Simulation summary

DFT-PBEsol run on RbErS2 in R-3m, at 2 GPa finished: volume change = -4.020 %
DFT-PBEsol run on Al₆CuPtRu in P4mm finished: formation energy = -0.38 eV per atom
PET-OMAD-S (machine-learned potential) run on Al₂In₃As₂Sb₃ in R3m, biaxially strained by -1% in the (0001) plane finished: atomic volume = 29.2 Å3/atom
DFT-r2SCAN run on Zn₂PSb₃ in Cmc2₁ finished: formation energy = 0.02 eV per atom
DFT-PBEsol run on Pb₇S₃Se₃Te in R3m, biaxially strained by -1% in the (0001) plane finished: atomic volume = 27.6 Å3/atom
DFT-r2SCAN run on lanthanum manganite in C2/m (remark: not the ground state) finished: net spin moment = 0.00 μB per atom
LDA (VWN) run on Cd2ScPd3 in P4/mmm finished: average DOS within approximately ±0.2 eV of the Fermi level = 0.350 states/eV per atom
DFT-r2SCAN run on BiScSe₃ in P2₁/m (remark: without LO-TO splitting) finished: highest phonon wavenumber at q = 0 (without LO–TO splitting) = 273 cm⁻¹
DFT-r2SCAN run on MnTiTe₈ in P422 finished: formation energy = -0.26 eV per atom
DFT-r2SCAN run on LiNbO3-type zinc metagermanate in R3c finished: lattice constant a = 5.026 Å, lattice parameter c = 13.07 Å, theoretical density = 6.482 g/cm3, mean nearest-neighbor separation = 1.897 Å
DFT-r2SCAN run on Zn₂TlNaP₂ in P3̄m1 finished: formation energy = -0.35 eV per atom
PET-OMAD-S (machine-learned potential) run on ZnCd₅MgTe₇ in R3m, ε_[112̄0] = +1%, uniaxial finished: atomic volume = 33.3 Å3/atom
DFT-HSE06 run on Ga₈N₃As₄Sb in P3m1 (remark: doubtful: it includes the strain energy of another functional's geometry) finished: formation energy = -0.08 eV per atom
DFT-HSE06 run on AuFeClBr3 in P1 finished: maximum local spin moment = 3.928 μ_B
DFT (LDA) run on Sn₂Rh in Pnma, +5.4% shear, axes [001] and [100] finished: calculated Eg = 0.00 eV; vs observed: unstrained Sn2Rh (C16, I4/mcm): band gap = 0 eV (a metal, no gap)
SevenNet-0 (machine-learned potential) run on CuCo₉WNb in R3m (remark: without LO-TO splitting) finished: highest phonon wavenumber at q = 0 (without LO–TO splitting) = 266 cm⁻¹